Relaxed structures from a DFT study of one Xe atom in amorphous SiO2 of ordinary density, built by bond switching

They can include metastable forms, forms that only their symmetry keeps from distorting, and reference structures, such as a clean host or a free molecule. Many lattices were held, and may come from another functional. Learned potentials proposed many of the starting structures, and made any amorphous part.

A cell of the film with one added Xe (72 O, 36 Si and 1 Xe atoms), relaxed in r2SCAN+rVV10:
109
Lattice="11.6134 0.1651 0.2211 0.1657 11.8812 -0.0289 0.2211 -0.0281 11.6669" pbc="T T T"
Si 5.826 10.785 0.418
O 10.441 6.279 0.669
Si 11.53 2.895 1.038
Si 1.099 9.704 0.977
Si 9.46 5.089 1.095
O 11.609 8.684 1.105
O 7.27 11.035 1.091
O 4.482 2.282 1.185
O 11.142 1.349 1.267
O 6.362 4.41 1.45
O 2.478 9.08 1.488
O 4.817 10.259 1.55
O 1.298 3.066 1.593
O 10.366 3.857 1.627
O 0.65 10.822 2.047
O 9.713 11.305 1.996
O 8.496 5.688 2.261
Si 8.162 11.586 2.303
Si 10.916 0.197 2.369
Si 3.774 9.356 2.389
O 7.795 1.306 2.495
O 4.338 7.867 2.698
Si 4.251 2.098 2.761
Si 7.124 4.975 2.764
O 3.409 0.733 2.991
Si 1.762 3.553 3.069
O 1.546 5.143 3.177
O 3.348 3.331 3.275
O 6.107 5.961 3.516
O 6.612 8.518 3.537
O 5.592 2.032 3.655
Si 7.202 2.151 3.745
O 7.581 3.714 3.665
O 11.567 7.359 3.719
O 7.757 10.844 3.695
O 10.906 0.852 3.845
Si 5.467 7.42 3.763
O 9.165 8.611 3.843
O 3.427 10.159 3.777
O 0.946 2.688 4.183
Si 1.096 6.276 4.22
Si 7.775 9.332 4.265
Si 3.25 11.703 4.263
Si 10.227 7.674 4.581
Si 0.386 1.243 4.686
O 2.282 7.237 4.736
O 1.586 0.158 4.813
O 7.872 1.516 5.064
O 9.63 6.216 5.06
O 4.845 7.489 5.254
O 4.112 0.248 5.464
O 0.459 5.496 5.5
Si 3.385 7.315 5.922
O 10.706 8.453 5.926
O 7.481 9.269 5.853
Si 10.535 5.484 6.224
O 11.251 1.567 6.328
O 10.204 3.954 6.49
Si 7.713 1.134 6.626
Xe 7.07 4.872 6.705
O 3.306 5.882 6.686
Si 4.862 0.389 6.884
O 6.136 1.415 6.932
O 3.129 8.563 6.946
O 8.138 11.462 6.998
Si 7.124 10.194 7.133
Si 10.33 2.534 7.247
O 5.609 10.786 7.155
O 8.828 1.962 7.449
Si 10.867 7.939 7.449
O 10.368 6.392 7.565
O 0.798 7.83 7.661
O 4.082 3.652 7.943
O 3.848 0.973 7.995
Si 3.749 5.226 8.085
Si 2.058 8.695 8.167
O 9.971 8.919 8.35
O 7.242 9.33 8.474
O 5.027 6.09 8.601
O 1.576 10.197 8.557
O 11.019 2.7 8.691
Si 3.586 2.358 8.796
O 2.004 2.566 8.946
O 2.622 5.439 9.249
Si 0.569 2.139 9.513
O 2.669 8.06 9.522
O 0.623 0.552 9.751
Si 10.146 9.122 9.941
Si 0.817 10.849 9.851
Si 7.212 8.868 10.012
Si 5.578 6.253 10.114
O 6.756 7.335 10.135
O 4.327 2.316 10.232
O 10.882 10.532 10.196
Si 2.763 6.656 10.329
O 11.102 7.905 10.418
O 6.247 4.872 10.568
O 8.697 9.06 10.635
O 0.294 2.926 10.897
O 6.163 9.694 10.893
O 4.249 6.595 11.011
O 1.567 10.378 11.203
O 6.787 2.49 11.288
O 5.38 0.222 11.389
Si 5.3 1.822 11.421
O 1.554 6.54 11.388
Si 7.124 4.045 11.622
O 8.7 4.466 11.584
Si 11.696 7.354 11.818

A cell of the film with one added Xe (72 O, 36 Si and 1 Xe atoms), relaxed in r2SCAN+rVV10:
109
Lattice="11.6134 0.1651 0.2211 0.1657 11.8812 -0.0289 0.2211 -0.0281 11.6669" pbc="T T T"
Si 5.753 10.831 0.477
O 10.578 6.096 0.695
Si 11.589 2.81 1.017
O 11.631 8.578 0.955
Si 1.089 9.606 0.96
Si 9.536 4.969 1.141
O 11.307 1.242 1.24
O 4.338 2.341 1.225
O 7.115 11.068 1.298
O 6.369 4.578 1.502
O 4.641 10.286 1.492
O 1.342 3.067 1.556
O 2.404 8.945 1.577
O 10.383 3.69 1.655
O 9.644 11.374 1.895
O 0.534 10.655 2.05
O 8.628 5.632 2.313
Si 11.066 12.009 2.299
Si 3.713 9.343 2.409
Si 8.138 11.674 2.364
O 7.785 1.402 2.513
O 4.382 7.897 2.704
Si 4.176 2.12 2.805
Si 7.187 5.073 2.813
O 3.36 0.74 3.025
Si 1.706 3.556 3.06
O 1.467 5.144 3.15
O 3.278 3.336 3.37
O 5.549 2.051 3.648
O 6.299 6.165 3.565
O 6.547 8.777 3.599
O 11.541 7.388 3.73
O 10.857 0.788 3.8
Si 7.151 2.229 3.759
O 7.489 3.8 3.755
Si 5.526 7.554 3.786
O 9.124 8.615 3.817
O 3.364 10.161 3.791
O 7.897 10.966 3.812
O 0.832 2.682 4.122
Si 1.068 6.284 4.207
Si 7.814 9.435 4.317
Si 3.185 11.703 4.287
Si 0.298 1.236 4.647
Si 10.191 7.699 4.577
O 2.295 7.204 4.71
O 1.516 0.174 4.818
O 7.834 1.6 5.065
O 9.583 6.252 5.077
O 4.871 7.533 5.257
O 4.033 0.244 5.5
O 0.426 5.516 5.493
Si 3.412 7.282 5.886
O 10.658 8.502 5.915
O 7.586 9.298 5.915
Si 10.502 5.526 6.23
O 11.128 1.592 6.265
O 10.139 4.014 6.519
Si 7.665 1.215 6.616
O 3.39 5.824 6.604
Si 4.841 0.374 6.888
O 6.08 1.443 6.91
O 3.151 8.513 6.926
O 8.154 11.556 6.967
Si 7.183 10.267 7.149
O 5.642 10.785 7.1
Si 10.27 2.574 7.229
O 8.74 2.09 7.436
Si 10.849 7.987 7.433
O 10.361 6.44 7.564
O 0.784 7.9 7.619
O 4.099 3.551 7.865
Si 3.857 5.143 7.984
O 3.863 0.894 8.063
Si 2.086 8.686 8.137
O 9.967 8.936 8.378
O 5.202 5.923 8.466
O 7.322 9.525 8.551
O 1.705 10.204 8.569
O 11.016 2.654 8.655
Si 3.574 2.316 8.788
O 1.986 2.508 8.9
O 2.728 5.394 9.137
Si 0.558 2.072 9.482
O 2.656 8.012 9.485
O 0.606 0.482 9.742
Si 0.933 10.784 9.888
Si 5.666 6.255 9.987
O 6.744 7.43 9.987
Si 7.258 8.945 10.042
Si 10.194 8.992 9.976
O 4.27 2.354 10.249
Si 2.817 6.589 10.237
Xe 8.743 0.657 10.336
O 11.076 10.297 10.287
O 11.038 7.661 10.36
O 6.397 4.961 10.561
O 8.748 9.012 10.69
O 0.297 2.86 10.873
O 4.32 6.57 10.866
O 6.229 9.744 10.97
O 1.617 6.418 11.296
O 1.701 10.373 11.258
O 5.338 0.281 11.448
O 6.658 2.591 11.419
Si 5.2 1.881 11.482
Si 7.122 4.113 11.696
O 8.729 4.384 11.66
Si 11.744 7.195 11.742

A cell of the film with one added Xe (72 O, 36 Si and 1 Xe atoms), relaxed in r2SCAN+rVV10:
109
Lattice="11.6134 0.1651 0.2211 0.1657 11.8812 -0.0289 0.2211 -0.0281 11.6669" pbc="T T T"
Si 5.746 10.782 0.42
O 10.506 6.238 0.652
Si 11.454 2.906 0.889
Si 1.06 9.699 0.921
O 11.568 8.688 1.027
Si 9.472 5.097 1.096
O 11.179 1.359 1.223
O 1.293 3.222 1.208
O 7.087 11.097 1.242
O 4.764 1.946 1.337
O 2.381 9.056 1.545
O 4.605 10.394 1.484
O 10.32 3.817 1.605
O 6.463 4.266 1.584
O 9.55 11.413 1.821
O 0.516 10.8 1.951
Si 10.797 0.183 2.25
O 8.544 5.685 2.297
Si 3.693 9.414 2.392
Si 8.059 11.685 2.362
O 7.67 1.399 2.61
O 4.365 7.961 2.65
Si 4.279 2.079 2.847
Si 1.688 3.525 2.75
Si 7.177 4.991 2.848
O 3.281 3.342 2.947
O 1.405 5.069 3.109
O 3.425 0.766 3.207
O 6.141 6.052 3.461
O 0.771 2.499 3.628
O 6.619 8.624 3.553
O 11.521 7.335 3.746
Si 5.486 7.502 3.718
O 10.702 0.7 3.77
O 3.349 10.169 3.81
O 7.787 10.938 3.784
O 5.518 2.2 3.882
Si 7.145 2.244 3.899
O 7.574 3.807 3.882
O 9.174 8.721 3.897
Si 1.005 6.166 4.209
Si 7.772 9.417 4.326
Si 3.144 11.683 4.388
Si 0.228 1.213 4.472
Si 10.203 7.734 4.613
O 1.426 0.145 4.763
O 2.267 6.994 4.787
O 9.481 6.337 5.112
O 7.838 1.55 5.174
O 4.827 7.522 5.189
O 0.275 5.402 5.451
O 3.907 0.13 5.704
Si 3.414 7.245 5.91
O 10.754 8.486 5.945
O 7.438 9.313 5.909
Xe 2.448 3.116 6.017
O 11.071 1.755 6.054
Si 10.361 5.535 6.242
O 9.889 4.051 6.551
Si 7.66 1.126 6.722
O 3.555 5.88 6.776
O 3.093 8.53 6.868
Si 4.788 0.361 7.045
O 6.068 1.386 6.978
O 8.089 11.461 7.113
Si 10.239 2.592 7.155
Si 7.086 10.183 7.234
O 5.569 10.769 7.309
O 8.799 1.943 7.535
Si 10.87 7.976 7.473
O 10.321 6.449 7.586
O 0.797 7.817 7.704
Si 2.077 8.7 8.124
O 3.883 1.006 8.224
O 4.34 3.678 8.241
Si 4.003 5.26 8.193
O 9.982 8.988 8.352
O 11.178 2.694 8.457
O 1.615 10.215 8.492
O 7.219 9.283 8.556
O 5.308 6.105 8.655
Si 3.661 2.413 9.018
O 2.079 2.686 9.149
O 2.82 5.514 9.285
Si 0.585 2.162 9.425
O 2.737 8.129 9.481
O 0.704 0.573 9.659
Si 0.893 10.87 9.805
Si 10.182 9.17 9.945
Si 7.272 8.856 10.107
Si 5.705 6.294 10.216
O 10.964 10.552 10.194
Si 2.862 6.757 10.331
O 6.963 7.286 10.285
O 11.07 7.882 10.378
O 4.312 2.351 10.487
O 8.751 9.189 10.676
O 6.179 4.877 10.777
O 11.623 3.063 10.962
O 4.349 6.767 11.013
O 6.175 9.569 11.03
O 5.475 0.154 11.188
O 1.634 10.378 11.163
O 6.865 2.469 11.293
O 1.606 6.608 11.333
Si 5.418 1.734 11.476
O 8.69 4.523 11.587
Si 7.149 4.014 11.709
Si 11.711 7.342 11.761

A cell of the film with one added Xe (72 O, 36 Si and 1 Xe atoms), relaxed in r2SCAN+rVV10:
109
Lattice="11.6134 0.1651 0.2211 0.1657 11.8812 -0.0289 0.2211 -0.0281 11.6669" pbc="T T T"
Si 5.843 10.802 0.41
O 10.38 6.469 0.643
Si 1.152 9.728 0.941
Si 11.598 2.857 0.985
Si 9.514 5.169 1.038
O 7.279 11.084 1.089
O 4.485 2.296 1.208
O 11.63 8.741 1.194
O 10.963 1.409 1.263
O 10.544 3.995 1.43
O 2.507 9.109 1.498
O 4.859 10.228 1.54
O 1.341 2.914 1.619
O 6.465 4.299 1.574
O 0.721 10.951 1.893
O 9.721 11.254 1.993
Si 10.898 0.206 2.32
O 8.597 5.633 2.296
Si 8.182 11.603 2.304
Si 3.812 9.339 2.391
O 7.852 1.331 2.518
O 4.319 7.823 2.688
Si 4.272 2.099 2.786
Si 7.23 4.952 2.844
O 3.429 0.732 3.018
Si 1.76 3.475 3.08
O 1.428 5.042 3.169
O 3.354 3.324 3.307
O 6.224 6.005 3.517
O 6.492 8.614 3.562
O 5.628 2.035 3.66
O 11.517 7.295 3.692
O 9.057 8.528 3.689
O 7.769 10.857 3.691
O 10.91 0.798 3.817
Si 7.239 2.152 3.783
O 7.625 3.724 3.823
Si 5.462 7.402 3.754
O 3.462 10.145 3.778
O 0.957 2.627 4.206
Si 1.004 6.179 4.217
Si 7.75 9.335 4.224
Si 3.247 11.682 4.272
Si 10.129 7.63 4.466
Si 0.366 1.19 4.673
O 2.263 7.04 4.725
O 1.567 0.105 4.814
O 9.516 6.164 4.941
O 7.902 1.468 5.079
O 4.826 7.371 5.236
O 4.08 0.242 5.488
O 0.305 5.468 5.51
O 10.555 8.533 5.763
O 7.542 9.249 5.827
Si 3.367 7.201 5.896
Si 10.358 5.498 6.188
O 11.156 1.574 6.259
Si 7.709 1.104 6.638
O 10.101 3.991 6.663
O 3.343 5.849 6.798
O 3.053 8.515 6.806
Si 4.871 0.35 6.884
O 6.133 1.386 6.91
O 8.153 11.438 7.014
Si 7.148 10.161 7.105
O 5.629 10.742 7.103
Si 10.289 2.488 7.273
Si 10.728 8.052 7.293
O 10.037 6.584 7.363
O 8.773 1.964 7.485
O 0.678 7.781 7.456
O 4.252 3.613 7.947
O 3.903 0.924 8.038
Si 1.961 8.597 8.002
Si 3.932 5.186 8.144
O 10.013 9.076 8.297
O 7.251 9.291 8.442
O 1.519 10.093 8.424
O 5.257 6.027 8.586
O 11.044 2.362 8.695
Si 3.64 2.348 8.77
O 2.048 2.61 8.754
O 2.591 7.936 9.321
Si 0.721 2.006 9.431
O 2.89 5.344 9.4
Xe 11.367 5.241 9.486
O 1.03 0.461 9.692
Si 0.923 10.788 9.768
Si 10.199 9.3 9.889
Si 7.273 8.91 10
Si 5.666 6.329 10.134
O 10.927 10.724 10.121
O 6.897 7.357 10.176
O 4.272 2.314 10.261
Si 2.824 6.695 10.319
O 11.201 8.157 10.438
O 8.755 9.205 10.586
O 6.186 4.96 10.771
O 0.525 2.701 10.868
O 4.33 6.845 10.939
O 6.206 9.73 10.867
O 1.638 10.201 11.091
O 6.761 2.53 11.274
O 5.371 0.24 11.404
Si 5.281 1.842 11.433
O 1.601 6.666 11.386
O 8.694 4.523 11.588
Si 7.129 4.059 11.696
Si 11.723 7.482 11.822

A cell of the film with one added Xe (72 O, 36 Si and 1 Xe atoms), relaxed in r2SCAN+rVV10:
109
Lattice="12.2998 -0.1893 0.2126 -0.1886 11.4573 0.0332 0.2144 0.0324 11.7593" pbc="T T T"
Si 1.781 5.141 0.365
O 5.401 11.362 0.369
O 2.456 6.596 0.563
O 6.703 9.044 0.622
O 8.166 -0.079 0.678
Si 9.777 -0.104 0.72
O 10.021 9.827 0.972
O 2.792 4.093 1.143
O 0.323 5.035 1.105
Si 6.108 7.595 1.067
Si 10.54 8.32 1.145
Si 6.612 10.604 1.094
Xe 7.199 3.347 1.585
O 4.603 7.79 1.612
Si 1.144 9.271 1.572
O 10.348 0.763 1.923
Si 3.156 7.166 1.918
O 11.988 8.381 1.866
O 9.556 7.515 2.128
O 1.203 10.793 2.144
O 7.003 7.006 2.276
O 2.203 8.374 2.415
O 6.274 10.66 2.67
O 11.297 3.012 2.772
Si 2.877 4.334 2.766
Si 12.254 4.296 2.809
O 3.28 5.91 2.964
Si 8.286 7.518 3.123
Si 10.933 1.501 3.208
O 1.362 4.071 3.295
Si 1.261 0.03 3.579
O 3.785 3.308 3.615
O 11.596 5.45 3.727
O 8.014 9.01 3.718
O 12.216 0.731 3.812
O 2.494 1.01 3.963
Si 6.859 10.095 4.065
O 9.773 1.505 4.303
O 8.544 6.532 4.361
O 0.995 10.244 4.636
Si 3.224 2.245 4.729
O 0.62 7.594 4.667
O 7.519 11.344 4.842
O 5.65 9.368 4.878
O 3.02 8.516 5.13
Si 8.524 1.207 5.249
Si 12.034 6.092 5.155
O 7.593 2.549 5.276
Si 1.422 8.84 5.302
O 4.495 1.691 5.588
O 2.201 3.012 5.729
O 0.596 5.204 5.793
Si 4.322 9.217 5.795
Si 9.091 6.298 5.861
O 10.69 6.529 5.946
O 8.82 4.744 6.22
O 3.776 10.682 6.179
Si 7.603 3.701 6.419
O 6.244 4.548 6.537
Si 1.128 3.89 6.555
Si 4.626 0.555 6.743
O 9.121 1.002 6.745
O 0.968 8.981 6.847
O 8.332 7.32 6.871
O 6.161 0.215 7.207
O 12.152 2.753 7.161
O 4.697 8.427 7.16
O 4.298 5.858 7.478
O 7.732 2.946 7.853
Si 5.37 4.735 7.885
O 7.67 9.667 7.938
O 3.741 0.968 8.031
O 1.813 4.35 7.957
Si 4.026 7.304 8.126
Si 8.746 1.727 8.155
O 4.667 3.353 8.241
Si 8.276 8.182 8.242
O 2.444 7.4 8.279
Si 1.274 8.489 8.345
Si 6.813 10.946 8.454
Si 11.626 2.235 8.604
O 11.961 0.665 8.802
O 10.043 2.407 8.808
O 9.741 8.122 8.902
O 8.034 0.586 9.051
Si 4.042 2.159 9.092
O 6.167 5.231 9.222
O 12.291 7.581 9.235
O 1.804 9.761 9.182
O 7.334 7.54 9.36
Si 1.605 3.8 9.463
O 4.726 7.392 9.588
O 5.757 10.571 9.627
O 2.66 2.611 9.778
O 12.386 3.06 9.782
Si 10.985 8.266 9.901
Si 6.138 6.677 9.965
O 11.281 9.834 9.967
Si 11.852 -0.105 10.218
O 5.118 1.607 10.168
O 1.852 4.949 10.552
Si 1.956 10.451 10.627
Si 5.132 0.055 10.65
O 0.99 0.127 10.759
O 3.413 11.068 10.783
O 10.662 0.515 11.126
O 10.768 7.691 11.41
O 6.314 6.607 11.567
O 1.759 9.335 11.771

A cell of the film with one added Xe (72 O, 36 Si and 1 Xe atoms), relaxed in r2SCAN+rVV10:
109
Lattice="12.2998 -0.1893 0.2126 -0.1886 11.4573 0.0332 0.2144 0.0324 11.7593" pbc="T T T"
Si 1.796 5.145 0.372
O 5.415 11.365 0.372
O 2.467 6.602 0.57
O 6.719 9.049 0.626
O 8.179 -0.071 0.694
Si 9.791 -0.104 0.725
O 10.027 9.825 0.969
O 0.338 5.036 1.111
Si 6.12 7.601 1.071
Si 10.553 8.322 1.148
Si 6.625 10.608 1.101
O 2.809 4.1 1.151
Xe 7.051 3.357 1.562
O 4.615 7.799 1.613
Si 1.155 9.278 1.578
O 10.377 0.757 1.925
Si 3.169 7.174 1.923
O 11.999 8.387 1.873
O 9.569 7.517 2.131
O 1.211 10.801 2.148
O 7.014 7.012 2.281
O 2.216 8.382 2.419
O 6.28 10.659 2.676
O 11.318 3.01 2.775
Si 2.893 4.343 2.774
Si 12.27 4.297 2.814
O 3.295 5.92 2.97
Si 8.299 7.522 3.126
Si 10.95 1.501 3.212
O 1.378 4.079 3.302
Si 1.274 0.034 3.586
O 3.799 3.317 3.627
O 11.608 5.449 3.733
O 8.028 9.015 3.72
O 12.226 0.731 3.83
O 2.506 1.018 3.965
Si 6.87 10.096 4.07
O 9.778 1.511 4.296
O 8.556 6.536 4.364
O 1.017 10.245 4.64
Si 3.236 2.25 4.736
O 0.634 7.596 4.669
O 7.529 11.347 4.845
O 5.666 9.366 4.887
O 3.036 8.512 5.136
Si 8.534 1.211 5.247
Si 12.047 6.094 5.159
O 7.603 2.554 5.272
Si 1.437 8.84 5.305
O 4.506 1.693 5.594
O 2.212 3.014 5.737
O 0.61 5.208 5.799
Si 4.336 9.216 5.802
Si 9.104 6.302 5.864
O 10.702 6.531 5.948
O 8.831 4.747 6.22
O 3.789 10.682 6.181
Si 7.613 3.704 6.417
O 6.254 4.551 6.54
Si 1.14 3.894 6.562
Si 4.638 0.555 6.747
O 9.134 1.009 6.743
O 0.982 8.982 6.85
O 8.345 7.323 6.874
O 6.172 0.216 7.21
O 12.163 2.758 7.166
O 4.708 8.429 7.17
O 4.311 5.859 7.483
O 7.741 2.947 7.85
Si 5.382 4.736 7.89
O 7.683 9.67 7.94
O 3.752 0.968 8.035
O 1.825 4.354 7.964
Si 4.036 7.304 8.133
Si 8.758 1.731 8.153
O 4.678 3.354 8.246
Si 8.287 8.184 8.245
O 2.454 7.399 8.282
Si 1.285 8.489 8.347
Si 6.826 10.948 8.456
Si 11.635 2.24 8.61
O 11.969 0.669 8.806
O 10.053 2.413 8.81
O 9.749 8.122 8.911
O 8.049 0.589 9.05
Si 4.052 2.159 9.095
O 6.177 5.23 9.23
O 12.301 7.582 9.235
O 1.816 9.76 9.186
O 7.34 7.542 9.359
Si 1.616 3.802 9.47
O 4.734 7.389 9.597
O 5.772 10.573 9.63
O 2.67 2.61 9.782
O 12.397 3.063 9.788
Si 10.997 8.267 9.905
Si 6.148 6.678 9.97
O 11.294 9.835 9.969
Si 11.862 -0.103 10.22
O 5.128 1.607 10.171
O 1.868 4.949 10.559
Si 1.967 10.452 10.63
Si 5.145 0.056 10.654
O 1.002 0.13 10.758
O 3.426 11.065 10.786
O 10.672 0.516 11.128
O 10.786 7.691 11.414
O 6.328 6.612 11.572
O 1.767 9.34 11.776

A cell of the film with one added Xe (72 O, 36 Si and 1 Xe atoms), relaxed in r2SCAN+rVV10:
109
Lattice="12.2998 -0.1893 0.2126 -0.1886 11.4573 0.0332 0.2144 0.0324 11.7593" pbc="T T T"
O 1.459 9.566 0.233
O 5.557 11.358 0.287
Si 1.75 5.257 0.401
O 2.368 6.74 0.604
O 6.794 9.023 0.607
Si 9.957 -0.09 0.69
O 8.148 11.312 0.738
Xe 1.514 1.718 0.853
Si 6.112 7.602 1.021
O 0.301 5.082 1.145
O 10.298 9.902 1.109
Si 6.732 10.591 1.064
O 2.867 4.324 1.175
Si 10.57 8.32 1.177
O 4.608 7.863 1.547
O 10.537 0.953 1.752
Si 1.065 9.253 1.751
Si 3.171 7.255 1.936
O 12.02 8.158 1.881
O 9.495 7.589 2.117
O 6.972 6.962 2.235
O 2.247 8.444 2.506
O 0.91 10.649 2.533
O 6.311 10.664 2.623
Si 2.905 4.464 2.807
O 11.264 3.133 2.942
Si 12.249 4.399 2.873
O 3.343 6.029 3.015
Si 8.229 7.502 3.11
Si 10.881 1.582 3.187
O 1.383 4.221 3.328
O 3.756 3.35 3.611
Si 1.088 0.096 3.844
O 11.609 5.589 3.756
O 7.909 8.957 3.758
O 12.058 0.819 3.989
O 9.542 1.433 4.044
O 2.361 1.086 4.073
Si 6.767 10.067 4.054
O 8.528 6.501 4.325
Si 3.178 2.32 4.754
O 0.455 7.809 4.75
O 5.505 9.359 4.811
O 7.408 11.291 4.887
O 0.866 10.461 5.058
Si 8.435 1.181 5.159
O 7.51 2.525 5.198
Si 11.993 6.22 5.2
O 2.849 8.609 5.223
Si 1.279 8.971 5.51
O 4.453 1.729 5.585
O 2.225 3.167 5.756
O 0.613 5.363 5.823
Si 9.043 6.268 5.837
Si 4.224 9.232 5.805
O 10.623 6.556 5.993
O 8.836 4.689 6.133
O 3.769 10.713 6.218
Si 7.596 3.675 6.335
O 6.27 4.562 6.462
O 9.162 1.067 6.613
Si 1.128 4.027 6.567
Si 4.617 0.597 6.74
O 8.231 7.245 6.854
O 12.154 2.868 7.122
O 4.601 8.382 7.136
O 0.854 8.972 7.068
O 6.162 0.27 7.183
O 4.313 5.786 7.387
O 7.728 2.931 7.774
Si 5.421 4.72 7.826
O 7.705 9.679 7.819
O 3.727 0.993 8.034
O 1.782 4.441 7.993
Si 3.941 7.202 8.045
Si 8.786 1.745 8.053
O 2.344 7.147 8.094
O 4.789 3.312 8.214
Si 8.208 8.165 8.189
Si 1.23 8.24 8.446
Si 6.858 10.956 8.369
Si 11.633 2.258 8.531
O 11.872 0.658 8.603
O 10.051 2.462 8.734
O 8.114 0.575 8.943
O 9.65 8.002 8.898
Si 4.083 2.178 9.082
O 6.205 5.267 9.152
O 12.213 7.362 9.309
O 7.169 7.669 9.296
O 1.984 9.262 9.425
O 0.13 3.169 9.543
Si 1.604 3.846 9.481
O 4.585 7.29 9.538
O 5.834 10.561 9.558
O 11.308 9.734 9.715
O 2.742 2.732 9.758
Si 6.059 6.701 9.908
Si 10.921 8.184 9.859
Si 11.706 11.251 10
O 5.108 1.567 10.173
O 0.934 11.463 10.307
Si 5.202 0.005 10.607
O 1.787 4.988 10.6
Si 2.038 10.323 10.62
O 3.515 10.912 10.754
O 10.802 0.378 11.018
O 10.681 7.774 11.414
O 6.268 6.633 11.507

A cell of the film with one added Xe (72 O, 36 Si and 1 Xe atoms), relaxed in r2SCAN+rVV10:
109
Lattice="12.2998 -0.1893 0.2126 -0.1886 11.4573 0.0332 0.2144 0.0324 11.7593" pbc="T T T"
Si 1.811 5.131 0.369
O 5.432 11.35 0.37
O 2.489 6.586 0.563
O 6.744 9.038 0.631
O 8.192 -0.065 0.707
Si 9.804 -0.117 0.727
O 10.021 9.803 0.962
O 2.821 4.083 1.147
O 0.355 5.026 1.112
Si 6.137 7.591 1.073
Si 10.559 8.304 1.144
Si 6.642 10.598 1.103
O 4.631 7.795 1.612
Si 1.167 9.263 1.576
O 10.41 0.73 1.928
Si 3.187 7.161 1.917
O 12.008 8.379 1.863
O 9.584 7.498 2.134
O 1.226 10.783 2.153
O 7.027 6.992 2.281
O 2.224 8.361 2.416
Si -0.011 4.472 2.602
O 6.292 10.645 2.677
O 11.35 2.986 2.776
Si 2.913 4.329 2.769
O 3.321 5.905 2.962
Si 8.312 7.504 3.127
Si 10.974 1.48 3.215
O 1.399 4.074 3.304
Si 1.293 0.015 3.592
O 3.818 3.299 3.616
O 11.619 5.43 3.734
O 8.041 8.998 3.718
O 12.244 0.71 3.843
O 2.525 1.001 3.966
Si 6.886 10.08 4.069
O 9.793 1.499 4.289
O 8.569 6.52 4.367
O 1.036 10.226 4.646
Si 3.258 2.236 4.73
O 0.652 7.575 4.667
O 7.547 11.331 4.841
O 5.682 9.352 4.887
O 3.054 8.494 5.135
Si 8.551 1.196 5.242
Si 12.061 6.076 5.159
O 7.621 2.539 5.269
Si 1.455 8.818 5.307
O 4.527 1.678 5.588
O 2.239 3.005 5.731
O 0.621 5.188 5.8
Si 4.352 9.203 5.801
Si 9.12 6.285 5.865
O 10.718 6.519 5.948
O 8.853 4.729 6.222
O 3.803 10.669 6.179
Si 7.633 3.688 6.416
O 6.276 4.538 6.541
Si 1.161 3.876 6.558
Si 4.656 0.541 6.743
O 9.151 0.989 6.737
O 8.359 7.302 6.879
O 1.002 8.954 6.852
O 6.19 0.199 7.207
O 12.192 2.729 7.16
O 4.725 8.419 7.169
O 4.333 5.849 7.485
O 7.761 2.928 7.848
Si 5.404 4.725 7.891
O 7.696 9.649 7.94
O 3.772 0.959 8.03
O 1.842 4.339 7.961
Si 8.778 1.711 8.148
Si 4.06 7.294 8.135
O 4.7 3.344 8.247
Si 8.31 8.168 8.247
O 2.479 7.387 8.297
Si 1.305 8.473 8.353
Si 6.842 10.93 8.454
Si 11.659 2.215 8.602
O 11.987 0.644 8.807
O 10.076 2.392 8.796
O 9.779 8.118 8.897
O 8.069 0.57 9.046
Si 4.073 2.148 9.093
O 6.202 5.22 9.229
O 12.323 7.563 9.242
O 1.829 9.751 9.185
O 7.38 7.524 9.375
Si 1.633 3.786 9.467
O 4.767 7.384 9.593
O 5.789 10.559 9.629
O 2.69 2.598 9.78
O 12.415 3.041 9.782
Si 11.017 8.249 9.906
Si 6.176 6.666 9.973
O 11.319 9.816 9.986
Si 11.88 -0.119 10.226
O 5.149 1.594 10.168
O 1.876 4.935 10.557
Si 1.984 10.442 10.63
Si 5.163 0.043 10.652
O 1.02 0.121 10.763
O 3.444 11.055 10.782
O 10.687 0.5 11.13
O 10.792 7.668 11.412
O 6.339 6.601 11.576
O 1.787 9.329 11.776
Xe 9.111 4.106 11.9
